DFT results

## [Cu(C5HF6O2)(H2O)4]⁺ in aqueous solution, octahedral, doublet, ligand bound by 2 carbonyl O; ligand, in any protonation state: hexafluoroacetylacetonate
ωB97M-V/SMD//B3LYP-D4 with no outer waters results
IAO-derived charge on the copper atom: 1.45 e
intrinsic atomic orbital charge on the hexafluoroacetylacetonate ligand: -0.72 e
mean IAO partial charge on the H₂O ligands: 0.07 e
partial charge on the most positive H atom from intrinsic atomic orbital analysis: 0.441 e
spin population on Cu: 0.78